Computed values

According to TM, a (100)-oriented surface of NbTi₂Zn [I4/mmm, tetragonal] (thickness t = 7.9 Å) (remark: doubtful: it includes the strain energy of another functional's geometry) has a surface energy of 2.27 J/m^2.